AlCuLa₆ (#139); r²SCAN; absorption cross section per unit volume of a small sphere in water from 400 to 700 nm: 17 μm²/μm³; absorption cross section per unit volume of a small sphere in water from 700 to 1350 nm: 4.1 μm²/μm³
Mg₄YSr (#216); r²SCAN; absorption cross section per unit volume of a small sphere in water from 400 to 700 nm: 27 μm²/μm³; absorption cross section per unit volume of a small sphere in water from 700 to 1350 nm: 3.7 μm²/μm³
InPd₂Sr₂ (#43); r²SCAN; absorption cross section per unit volume of a small sphere in water from 400 to 700 nm: 31 μm²/μm³; absorption cross section per unit volume of a small sphere in water from 700 to 1350 nm: 5.5 μm²/μm³
In₂BiTe₃ (#71); r2SCAN+rVV10; absorption cross section per unit volume of a small sphere in water from 400 to 700 nm: 12 μm²/μm³; absorption cross section per unit volume of a small sphere in water from 700 to 1350 nm: 4.2 μm²/μm³
Mg₄CaGe₃ (#123); r²SCAN; absorption cross section per unit volume of a small sphere in water from 400 to 700 nm: 7.3 μm²/μm³; absorption cross section per unit volume of a small sphere in water from 700 to 1350 nm: 1.4 μm²/μm³
CuRhSc₂ (#51); r²SCAN; absorption cross section per unit volume of a small sphere in water from 400 to 700 nm: 25 μm²/μm³; absorption cross section per unit volume of a small sphere in water from 700 to 1350 nm: 5.6 μm²/μm³
Ru₅V₃ (#65); r²SCAN; absorption cross section per unit volume of a small sphere in water from 400 to 700 nm: 5.9 μm²/μm³; absorption cross section per unit volume of a small sphere in water from 700 to 1350 nm: 2.3 μm²/μm³
In₃Ir₂RhY₃ (#189); r²SCAN; absorption cross section per unit volume of a small sphere in water from 400 to 700 nm: 16 μm²/μm³; absorption cross section per unit volume of a small sphere in water from 700 to 1350 nm: 6.0 μm²/μm³
Pd₆ScAs (#123); r²SCAN; absorption cross section per unit volume of a small sphere in water from 400 to 700 nm: 11 μm²/μm³; absorption cross section per unit volume of a small sphere in water from 700 to 1350 nm: 4.5 μm²/μm³
Au₆HfSc₅ (#71); r²SCAN; absorption cross section per unit volume of a small sphere in water from 400 to 700 nm: 23 μm²/μm³; absorption cross section per unit volume of a small sphere in water from 700 to 1350 nm: 9.7 μm²/μm³
LaNiC (P42/mmc); r²SCAN; absorption cross section per unit volume of a small sphere in water from 400 to 700 nm: 18 μm²/μm³; absorption cross section per unit volume of a small sphere in water from 700 to 1350 nm: 7.2 μm²/μm³
Ni₄CaAsP₂ (#123); r²SCAN; absorption cross section per unit volume of a small sphere in water from 400 to 700 nm: 20 μm²/μm³; absorption cross section per unit volume of a small sphere in water from 700 to 1350 nm: 9.0 μm²/μm³
Nb6GaSn (Amm2); r²SCAN; absorption cross section per unit volume of a small sphere in water from 400 to 700 nm: 11 μm²/μm³; absorption cross section per unit volume of a small sphere in water from 700 to 1350 nm: 3.6 μm²/μm³
CuZr₃S (#63); r²SCAN; absorption cross section per unit volume of a small sphere in water from 400 to 700 nm: 18 μm²/μm³; absorption cross section per unit volume of a small sphere in water from 700 to 1350 nm: 5.5 μm²/μm³
Ag₅La₆ (#71); r²SCAN; absorption cross section per unit volume of a small sphere in water from 400 to 700 nm: 28 μm²/μm³; absorption cross section per unit volume of a small sphere in water from 700 to 1350 nm: 7.2 μm²/μm³
NdCo2B2 (P21/c); r²SCAN; absorption cross section per unit volume of a small sphere in water from 400 to 700 nm: 19 μm²/μm³; absorption cross section per unit volume of a small sphere in water from 700 to 1350 nm: 4.7 μm²/μm³